Calculated properties

Task: estimate the rev-vdW-DF2 with spin-orbit coupling result for 3R-stacked bilayer MoS$_{2}$ (AbA BcB) (biaxial strain ε = +1%, site order: bottom to top, uppercase = anion) (remark: not checked against measurements).
Answer: Γ-point valence band edge referenced to the upper vacuum level -5.669 eV, layer 1 contribution to the VBM (layers counted from the bottom) 46 %, layer 2 contribution to the VBM (layers counted from the bottom) 54 %, E$_{C}$(K) − E$_{vac}$,top -4.640 eV, layer 1 contribution to the CBM (layers counted from the bottom) 100 % and layer 2 contribution to the CBM (layers counted from the bottom) 0.00 %

Task: estimate the transition-state theory on optB88-vdW//r2SCAN+rVV10 result for tricarbonyl(trimethylenemethane)ruthenium adsorbed on a full inhibitor layer of N,N-dimethylaniline (bound by PhNMe2 → C8H10N* + ½ H2; 2.2 per nm²), less one molecule per cell, on pristine TiN(100) (surface cell area 1.78 nm², p = 10 Pa) (remark: not checked against measurements; its electronic state is in doubt; with estimated vibrations).
Answer: log10 θ$_{eq}$ of the intact molecule at 250 °C, neglecting reactions -4.2

Q: What does r2SCAN with HSE06 band edges give for Re on La's site in hexagonal La2O3 [P-3m1] (remark: a further charge may be stable)?
A: The highest stable charge state is 4 e and the minimum stable charge state is -4 e.

Q: What does HSE06 give for the point defect Zr$_{Hf}$ in baddeleyite-type hafnia (charge -1, spin 1/2, about C1 symmetry, nucleus: Zr with 7 O at 2.11 to 2.30 Å, part of the defect and with the most spin)?
A: The ∫(ρ↑ − ρ↓) dV over the atom's Voronoi cell is 0.440 electrons, the s-orbital spin population in the atom's PAW sphere is 0.033 electrons, the p-orbital spin population in the atom's PAW sphere is -0.001 electrons, the N$_{d}$↑ − N$_{d}$↓ in the atom's PAW sphere is 0.332 electrons and the f component of the site's PAW-sphere spin magnetisation is 0.001 electrons.

Task: estimate the r2SCAN ΔSCF on r2SCAN+rVV10 geometries result for a C atom (bonded to 3 F and C) of intact adsorbed CF3COOH on bare Si(100), with buckled dimers (p(2×2)) (coverage 0.85 per nm²) (remark: not checked against measurements; at best metastable, as a reacted form is lower; less sure, as electrons probably drifted into a level that the hole pulls down).
Answer: C 1s binding energy shift relative to C bonded to 3 F and C in gas-phase CF$_{3}$COOH -2.38 eV and relaxation contribution to the C 1s chemical shift, referenced to carbon bonded to 3 F and one C in the free CF$_{3}$COOH molecule -1.91 eV

Q: What does harmonic transition-state theory on r2SCAN+rVV10//rev-vdW-DF2 give for *CH$_{3}$Cl → *CH$_{3}$ + *Cl over W(110) (remark: the same calculation in rev-vdW-DF2 missed its lab check on barriers; a structure isn't fully relaxed)?
A: The log10 of the forward rate coefficient in s⁻¹ at 200 °C is 12.0, the log10 of the forward rate coefficient in s⁻¹ at 300 °C is 12.2, the log10 of the forward rate coefficient in s⁻¹ at 400 °C is 12.4, the common logarithm of the rate constant of the back reaction in s⁻¹ per site, at 300 °C and unit coverages is -11.2 and the log10 γ at 300 °C, γ = reaction probability per gas-surface collision is 0.0.

Task: estimate the rev-vdW-DF2 on r2SCAN+rVV10 geometries result for one Cl2 molecule in low-density amorphous SiO$_{2}$ network (most stable location in one simulation box, center-to-nearest-atom distance in undisturbed glass: 3.65 Å, shortest contact: Cl···O 2.79 Å) (remark: not checked against measurements; the glass is a bond-switching model).
Answer: solution energy E$_{sol}$ (gas-phase reference, negative = bound) -0.55 eV

Q: What does a collision-limit estimate on CCSD(T)//PBE0-D3(BJ) give for the gas-phase reaction [InH2Et]2 → 2 InH2Et (remark: not checked against measurements)?
A: The upper bound on log10(k∞/s⁻¹) at 200 °C is 8.0, the upper bound on log10(k∞/s⁻¹) at 300 °C is 10.1 and the upper bound on log10(k∞/s⁻¹) at 400 °C is 11.5.

Task: estimate the r2SCAN result for the 24 Zn atoms in underdense amorphous InGaZnO$_{4}$ of density 5.53 g/cm³ (quenched structure 2, no defects) (remark: such values missed their lab check; a learned potential made the glass).
Answer: absolute zinc-67 quadrupolar coupling C_Q averaged over all zinc atoms 25.1 MHz, average absolute ⁶⁷Zn NQCC (C_Q) across the 15 sites bonded to 4 O atoms 23.4 MHz and average absolute ⁶⁷Zn NQCC (C_Q) across the 7 sites bonded to 5 O atoms 22.1 MHz

Q: What does binary-encounter-Bethe (BEB) theory on Hartree-Fock orbitals with an ωB97M-V threshold give for gaseous Ti(OiPr)3 (name: triisopropoxotitanium) (remark: not checked against measurements; Hartree-Fock's electronic state may differ from DFT's)?
A: The total electron ionization cross section at 50 eV is 28.4 Å², the total electron ionization cross section at 70 eV is 30.9 Å², the total electron ionization cross section at 100 eV is 30.7 Å², the total electron ionization cross section at 200 eV is 25.1 Å², the total electron ionization cross section at 500 eV is 15.1 Å² and the total electron ionization cross section at 1000 eV is 9.23 Å².

Q: What does r2SCAN+rVV10 + harmonic transition-state theory on rescaled r2SCAN geometries and vibrations give for O interstitial migration in Al$_{3}$Ni$_{2}$ [P$\bar{3}$m1] (slowest axis ∥ [001]) (remark: not checked against measurements; a lower path may have been missed; reaching this path from the most stable site may cost more)?
A: The log10 of the diffusion coefficient in m²/s at 100 °C is -52.5, the log10 of the diffusion coefficient in m²/s at 400 °C is -31.9, the log10 of the diffusion coefficient in m²/s at 800 °C is -22.4, the effective activation energy of diffusivity, −k$_{B}$ d(ln D)/d(1/T), at 400 °C is 3.42 eV and the log10 D$_{0}$ (D$_{0}$ in m²/s, T = 400 °C) is -6.3.

Task: estimate the rev-vdW-DF2 result for Ru substituting for one Rh atom at a depth of 1.8 Å in Rh(100).
Answer: z(Ru) − z(top atoms of clean surface) -1.81 Å, Ru offset from the lattice site 0.02 Å, nearest-neighbor Ru–Rh distance 2.62 Å, Bader effective charge of Ru 0.27 e and maximum host-atom displacement Δr$_{max}$ 0.01 Å

Task: estimate the PBEsol result for wurtzite AlN alloyed with Yb at 16.7% of the cation sites (stress-free, Al$_{40}$Yb$_{8}$N$_{48}$ SQS supercell, one configuration, monodomain) (remark: not checked against measurements).
Answer: piezoelectric constant e$_{33}$ 1.94 C/m2, piezoelectric constant e$_{31}$ -0.74 C/m2, piezoelectric constant e$_{15}$ -0.35 C/m2 and clamped-film piezoelectric coefficient e$_{31}$,f -1.62 C/m2

Q: What does RPBE give for an intact In–O bond close to the interface between amorphous SiO$_{2}$ and the amorphous InGaZnO$_{4}$ beneath it (model 2) (0.4 Å into the amorphous SiO2 from interface 1, total charge 0, reaction: In-O + NH3 → In-NH2 + H-O) (remark: one path at one site in one model; the bonds that change differ from those named; may include a change elsewhere in the stack; not checked against measurements)?
A: The activation energy of the forward reaction is 2.92 eV, the activation energy of the reverse reaction is 0.44 eV and the reaction energy is 2.48 eV.

Task: estimate the rev-vdW-DF2 on r2SCAN+rVV10 geometries result for the reaction Si-O + HCl → Si-Cl + H-O of one molecule with one Si-O bond in Si$_{32}$P$_{4}$O$_{74}$ supercell representing PSG with Si/P = 8 (lowest value found among bonds of this type) (remark: the same calculation in r2SCAN+rVV10 missed its lab check on reaction energies; the glass is a bond-switching model).
Answer: reaction energy ΔE referenced to the isolated molecule and the bare glass, negative if favorable -0.18 eV

Task: estimate the PBEsol + Boltzmann transport with a constant mean free path result for LuAl [Pbcm] (r2SCAN structure, axes c < a < b) (remark: the same calculation in r2SCAN missed its lab check; the mean Hall coefficient's sign depends on the scattering that is assumed).
Answer: normal Hall coefficient at 295 K (low field along a, negative for n-type conduction) -1.61 ×10⁻¹⁰ m³/C, ordinary low-field Hall coefficient R$_{H}$ for B ∥ b at 295 K (negative for electrons) -0.605 ×10⁻¹⁰ m³/C, low-field ordinary Hall coeff. (295 K, B ∥ c, n-type negative) 1.61 ×10⁻¹⁰ m³/C and 295 K ordinary Hall coeff. (low field, avg. over directions, − for electrons, + for holes) -0.202 ×10⁻¹⁰ m³/C

Task: estimate the ωB97M-V//ωB97X-D3(BJ) result for the gas-phase dissociation TaCl4(O2CH) → TaCl4 + O2CH (remark: not checked against measurements).
Answer: BDE at 0 K 4.21 eV

Task: estimate the HSE06 on r2SCAN geometries result for a Ga atom (neighbours O at 1.83, 1.84, 1.85 and 1.89 Å; nearest metal Zn at 2.98 Å; 4.67 Å from the defect) at an O vacancy (charge +1; the missing O was bonded to 1 Ga and 2 Zn; nearest metals Ga at 1.7 Å, Zn at 2.0 Å, Zn at 2.1 Å, Zn at 2.9 Å and Zn at 3.8 Å) in amorphous Ga-Zn oxide (Ga:Zn = 1:1) (remark: a learned potential made the glass; this form is never the stable one in HSE06).
Answer: s-orbital spin population in the atom's PAW sphere 0.002 electrons, p-orbital spin population in the atom's PAW sphere 0.002 electrons and atomic d spin population ρ$_{d}$ within the PAW radius 0.001 electrons

Q: What does harmonic transition-state theory on r2SCAN+rVV10//rev-vdW-DF2 give for SiFI3* → SiFI2* + I* on the Si-terminated (10-11) surface of hexagonal MoSi2 (remark: the same calculation in rev-vdW-DF2 missed its lab check on barriers; an adsorbate has partly split; the surface itself rearranges)?
A: The common logarithm of the rate constant of the back reaction in s⁻¹ per site, at 300 °C and unit coverages is -6.9.

Q: What does CCSD(T)//ωB97X-D3(BJ) give for Cl atom loss from gaseous SiHClBrI to form SiHBrI (remark: not checked against measurements)?
A: The BDE at 0 K is 4.53 eV.

Q: What does scalar-relativistic CCSD(T) give for an isolated pair of neutral S and V atoms (lowest electronic state found, relative to the separate atoms) (remark: not checked against measurements)?
A: The interatomic potential energy U(r) at r = 0.5 Å is 793.3 eV, the interatomic potential energy U(r) at r = 0.6 Å is 472.1 eV, the interatomic potential energy U(r) at r = 0.7 Å is 296.0 eV, the interatomic potential energy U(r) at r = 0.8 Å is 180.3 eV, the interatomic potential energy U(r) at r = 0.9 Å is 108.0 eV and the interatomic potential energy U(r) at r = 1 Å is 66.24 eV.

Q: What does r2SCAN+rVV10 give for the band of the antisymmetric Hf-Cl stretch of Cl bonded to Hf (2 modes per cell) at the reacting site after the step HfCl4 → HfCl3* + Cl* on uncovered (111) face of aluminum (supercell cross-section 1.1 nm²) (remark: such values missed their lab check in r2SCAN+rVV10; the product may have lower forms)?
A: The ν̃_harm of the band's lowest-wavenumber component is 357 cm⁻¹ and the harmonic wavenumber of the highest mode in the band is 361 cm⁻¹.

Q: What does r2SCAN-D4/SMD//B3LYP-D4 give for the bond-cleaving attack of HF, accompanied by AcOH, on the Si–N bond of the Si3N4 cluster model Si(NH$_{2}$)$_{3}$-NHSiH$_{3}$ in water (explicit solvation by 3 extra waters, 1 molar etchant in preassociated form, associative channel) (remark: this method missed its lab check)?
A: The ΔG$_{RC}$ relative to isolated reactants (T = 25 °C) is -19.2 kJ mol⁻¹, the ΔG of TS1 for Si-F bond formation at 25 °C with respect to the separate reactants is -3.8 kJ mol⁻¹, the G$_{rel}$ of the 1st intermediate (adduct, T = 25 °C, referenced to separated reactants) is -61.9 kJ mol⁻¹, the TS2 free energy referenced to the free reactants (H-transfer step, T = 25 °C) is -47.5 kJ mol⁻¹, the ΔG(IM2) relative to isolated reactants (adduct, T = 25 °C) is -54.0 kJ mol⁻¹ and the TS3 free energy vs. free reactants (Si-N bond rupture, 25 °C) is -30.6 kJ mol⁻¹.

Task: estimate the PBE0-D3(BJ) on r2SCAN+rVV10 geometries result for the reaction Ge-O + H2O → Ge-OH + H-O of one molecule with one Ge-O bond in amorphous GeO2 (at one 1.75 Å bond picked as typical, with the attacked Ge bonded to 4 O, and the leaving O to 2 Ge at an angle of 122° to the bond) (remark: barely checked against measurements; a learned potential made the glass; other bonds change too; probably about 0.2 eV too low, to judge by coupled cluster on molecules; includes the molecule's move from another atom, where it may react more easily; the attacked bond doesn't fully break).
Answer: activation barrier ΔE‡ referenced to the molecule's most stable precursor state at the bond 1.40 eV